DFT results

Formula & System & Functional & Remark & Result \\
\hline
amorphous phase of InGaZnO₄ (3 K/ps quench) & Zn atom (with a share of the trapped electrons; neighbours O at 2.01, 2.07 and 2.07 Å; nearest metal Ga at 2.40 Å; 1.41 Å from the defect) at an O vacancy holding one H (charge -1; as H on metal; the missing O was bonded to 2 In and 1 Zn; nearest metals Zn at 1.4 Å, Ga at 1.5 Å, In at 2.4 Å, Zn at 2.9 Å and Zn at 3.5 Å) & r2SCAN meta-GGA & such values missed their lab check; a learned potential made the glass; metals trap two of the electrons, and in HSE06 such forms are almost never as stable as charge +1 & electric quadrupole interaction constant C_Q(⁶⁷Zn) -24.6 MHz; asymmetry ηQ of the quadrupole coupling tensor 0.52 \\
amorphous In-Zn mixed oxide with a molar In-to-Zn ratio of 1:3 & Zn atom (bonded to 4 O at 1.93 to 1.98 Å) (the lower in coupling of 2 such), defect-free, quenched sample 2 & LAK on r2SCAN geometries & such values missed their lab check; a learned potential made the glass & electric quadrupole interaction constant C_Q(⁶⁷Zn) -12.8 MHz \\
amorphous In-Zn mixed oxide with a molar In-to-Zn ratio of 1:2 & Zn atom (bonded to 4 O at 1.89 to 2.17 Å), defect-free, quenched sample 2 & LAK on r2SCAN geometries & such values missed their lab check; a learned potential made the glass & electric quadrupole interaction constant C_Q(⁶⁷Zn) 26.8 MHz \\